Calculated properties

RPBE ΔSCF on r²SCAN+rVV10 geometries predicts that a surface Mo atom (bonded to O and 10 Mo, and to Cl of the adsorbate; 1.1 Å below the adsorbate-free surface's top heavy atom; one of 2 alike) beside reacted BCl3 (split into BCl2 (on Mo and O) and Cl (on Mo)) on Mo(110) surface with a 1/2 ML (2×1) oxygen overlayer in threefold sites (0.89 nm⁻² coverage) (remark: its lab check passed, but had no case like this; other products may be lower) has a core-level Mo 3d5/2 binding energy (from the Fermi level, calibrated to one measured line) of 228.02 eV and a core-level Mo 3d5/2 binding-energy shift (relative to the substrate's own line) of 0.12 eV.